Calculations on the (20-1) surface plane of ZnSnO2 (C2/m) with r2SCAN yield a valence band maximum below the vacuum level of 5.46 eV. Calculations on ordered In0.5Al0.5Sb (P-4m2) with HSE06+D3 yield a calculated bandgap of 1.38 eV. Calculations on yttrium hafnate pyrochlore with r2SCAN+rVV10 yield a magnetic moment per atom of 0.00 μ_B/atom. Calculations on the (100) surface plane of MgZn2S3 (Cmc21) with r2SCAN+rVV10 yield a valence band maximum below the vacuum level of 6.78 eV. With r2SCAN+rVV10, we obtain for HfHg7As16 (P1) a formation energy per atom of 0.03 eV/atom. With r2SCAN+U, we obtain for the (310) surface plane of tetragonal rutile tin dioxide an E_surf of 1.64 J m⁻². With vdW-DF-cx, we obtain for CaBi2Te4 (R-3m) a volumetric mass density of 6.87 g/cm3 and an E_compound − E_competing phases of 23 meV per atom. With r2SCAN with the RPA's correction, we obtain for the neutral point defect V_N in Li2TiN2 (P-3m1) a RPA-corrected nitrogen vacancy formation energy of 2.98 eV. With r2SCAN, we obtain for SrIrP (P213) a V/N of 21.2 Å³/atom. Calculations on the (10-17) surface of Mg3MoO6 (R3) with r2SCAN+rVV10 yield an E_surf of 1.31 J m⁻². Calculations on rutile MoO2 (P42/mnm) with r2SCAN+U yield a volumetric mass density of 6.13 g/cm3, an E_compound − E_competing phases of -93 meV per atom and a N(EF) of 0.10 per eV per atom. Experiment gives MoO2 (P21/c) a density of 6470 kg/m³ (298 K). Calculations on AlB2-type LuB2 (P6/mmm) with r2SCAN yield a compression modulus of 183 GPa. With r2SCAN+rVV10, we obtain for the (100) surface of Zr8N5 (P-4m2) an E_surf of 1.90 J m⁻². With HSEsol, we obtain for pyrochlore lanthanum stannate a calculated smallest direct gap of 4.59 eV, a calculated Eg (with SOC) of 4.58 eV, a volumetric mass density of 6.95 g/cm3 and an E_compound − E_competing phases of -120 meV per atom. Experimentally, La2Sn2O7 (Fd-3m) has an optical gap of 3.93 eV (cubic, hydrothermal powder, 13 nm crystallites, from absorption edge, UV-vis diffuse reflectance) and a band gap of 4.3 eV (pyrochlore). With r2SCAN, we obtain for La5In2Ge (I4/mcm) a magnetic moment per atom of 0.17 μ_B/atom. Calculations on the (010) surface plane of HfBi (Cmcm) with r2SCAN yield a WF of 4.28 eV. With r2SCAN, we obtain for Ca2SnS4 (Cmmm) a V/N of 25.3 Å³/atom. With r2SCAN, we obtain for Bi2Mn2O7 (Fd-3m) a V/N of 11.8 Å³/atom. With r2SCAN+rVV10, we obtain for the (12-32) surface of Ca6N2Te3 (R-3c) an E_surf of 0.85 J m⁻². With r2SCAN, we obtain for the (111) surface plane of Hg3Cd8CrTe12 (P1) an E_surf of 0.29 J m⁻². Calculations on Heusler Ni2MnSn with r2SCAN yield a ΔE for the lowest-energy site swap of two unlike atoms of 1.25 eV. With the study of doping limits (r2SCAN+rVV10, against HSE06's band edges), we obtain for calcium cyanamide (CaCN2) (R-3m) an n-type Fermi-level pinning position below the conduction band edge of -0.01 eV and a p-type pinning level E_pin − E_VBM of 0.82 eV. With r2SCAN, we obtain for cadmium cyanamide (CdCN2) (I-42d) a shear modulus μ of 7 GPa and a modulus of elasticity in tension of 20 GPa. Calculations on A-site-ordered perovskite NdCu3Fe4O12 with r2SCAN+U (on a learned potential's structures, which DFT didn't relax again where its forces were small, with any size correction from that potential's own relaxations) (remark: here with no correction for the supercell's size) yield an O vacancy migration barrier along the lowest-energy path of 0.63 eV. With r2SCAN+rVV10, we obtain for the neutral point defect V_Te in ScGeTe4 (Cmc21) a change in net magnetic moment per vacancy of 0.00 μB. With the study of a defect in DD-RSH-CAM (with r2SCAN's lattice and size correction), we obtain for the point defect Mg_i in wurtzite silicon carbide an EC − ED (DD-RSH-CAM) of 0.31 eV and a deepest defect level from the nearest band edge (DD-RSH-CAM) of 0.31 eV. Calculations on BaSrZnP2 (Cmc21) with HSE06 yield a calculated smallest direct gap of 1.17 eV and a calculated Eg (with SOC) of 0.61 eV. Calculations on HfW17Se36 (P-6m2) with r2SCAN+rVV10 yield a volumetric mass density of 9.08 g/cm3, an E_compound − E_competing phases of 32 meV per atom, an atomization energy per atom of 5.20 eV/atom and a N(EF) of 0.20 per eV per atom. With HSE06, we obtain for Zn2GeSe4 (I-4) a V/N of 24.2 Å³/atom. Calculations on the (101) surface of Ag2BeSiS4 (I-4) with r2SCAN yield an E_surf of 0.47 J m⁻². Calculations on the (10-11) surface plane of Fe3Al2Ge (P63/mmc) with r2SCAN yield a WF of 4.16 eV. Calculations on the (010) surface plane of Ca3Pd2Bi3 (Cmcm) with r2SCAN+rVV10 yield a WF of 3.31 eV.